Q: What does PET-MAD-S 1.6 (machine-learned potential) give for AlInN8Sc6 (Cm)?
A: The volume is 11.1 Å³/atom.